Simulation summary

AgMnF4 (space group #14); r2SCAN (remark: the magnetic order is undecided); total magnetic moment per atom 0.67 μB/atom
Tl4GeTe3 (space group #9); r2SCAN+rVV10; ΔH_f -0.26 eV per atom
Li3La3TlIn2 (space group #189); r2SCAN; total magnetic moment per atom 0.00 μB/atom
CuCoFeO4 (space group #74); r2SCAN+U; volumetric mass density 5.51 g/cm³; decomposition energy (negative if stable) 45 meV atom⁻¹; DOS at the Fermi level 0.11 per eV per atom
CsBa3GeCl3 (space group Pmmm); HSEsol; calculated direct gap E_g^dir 0.33 eV; volumetric mass density 4.09 g/cm³; decomposition energy (negative if stable) 34 meV atom⁻¹
BaNi3O6 (space group #12); r2SCAN; max. atomic moment 1.60 μB; magnetisation μ_0M 0.00 T; energy advantage of parallel spin alignment over the best alternative arrangement -7 meV per magnetic atom
cubic barium stannate (space group #221); DD-r2SCANH with spin-orbit coupling; DD-r2SCANH minimum direct gap minus fundamental gap 0.38 eV
lithium tetraselenophosphate (space group #121); DD-r2SCANH with spin-orbit coupling; calculated band gap 3.63 eV
Ba3Tc2O7 (space group #139), transition: Néel; r2SCAN fit to orders; Curie-Weiss temperature from energy mapping -1416 K; magnon bandwidth from energy mapping 229 meV; spin-wave speed c from a spin model fitted to the energies of magnetic orderings 91.1 km s⁻¹
AuI2Br (space group #2); r2SCAN, of the electrons alone, at long wavelengths; optical index n 3.429; birefringence 2.525
GdTaC2 (space group #166); r2SCAN; V/N 13.4 Å^3/atom
Au2In2Bi (space group #194); r2SCAN; V/N 24.7 Å^3/atom
nickel tantalate (space group #14); a test of r2SCAN+U's magnetic order (no splitting calculated); HSE06-calculated average altermagnetic (AM) splitting of opposite-spin bands 0.000 eV
LiFeCoGe (space group I-4m2); r2SCAN; ΔH_f -0.04 eV per atom
SrMg2As2 (space group #164); PBE; calculated band gap 1.36 eV
ferric arsenate (space group #7); r2SCAN+U; volumetric mass density 3.16 g/cm³; decomposition energy (negative if stable) 42 meV atom⁻¹ [experimental value: FeAsO4 (monoclinic, P21/c): density = 4.32 g/cm³ (single crystal, specific gravity)]
ZrHg3GeTe (space group #129); r2SCAN; V/N 25.4 Å^3/atom
Cu2Sb2Si2O11 (space group #12); r2SCAN+D4 (remark: the magnetic order is undecided); max. atomic moment 0.69 μB; magnetisation μ_0M 0.09 T; energy advantage of parallel spin alignment over the best alternative arrangement 0.0 meV per magnetic atom
P2O2Cl2F2 (space group P-1); r2SCAN+D4; V/N 19.0 Å^3/atom
Mn2MoCl6 (space group #58); r2SCAN+U; transport spin polarization for the optimal current direction 0.0 %; maximal altermagnetic spin-splitting energy 0.00 eV; average AM spin splitting 0.000 eV; energy gain of the most stable altermagnetic configuration over the lowest non-altermagnetic one -16.4 meV per magnetic atom
ordered BaI1.6Cl0.4 (space group #71); PBE; V/N 55.2 Å^3/atom
rhenium monosilicide (space group #198); r2SCAN; volumetric mass density 13.13 g/cm³; cohesive energy 6.40 eV per atom; DOS at the Fermi level 0.62 per eV per atom [experimental value: density = 13.04 g/cm³ (X-ray)]
indium oxybromide (space group #59); vdW-DF3-opt2; ΔH_f -1.33 eV per atom
Sr4MgRe2O12 (space group #166); r2SCAN; V/N 12.5 Å^3/atom